{"compound": "a-Ge47Si23Se30", "method": "r²SCAN+rVV10", "remark": "a learned potential made the glass", "density [g/cc]": 4.330, "elastic modulus [GPa]": 56.7, "average number of nearest neighbors per atom": 3.40, "bond length averaged over all bonds [Å]": 2.419, "ΔE_form [eV atom⁻¹]": -0.0262}